r2SCAN+rVV10 run on an SnS-type monolayer of SnTe, at +2% biaxial strain, in a form with no polar shift, on the polar form's lattice (remark: not checked against measurements) finished: energy relative to the polar phase = 47.11 meV per 4-atom cell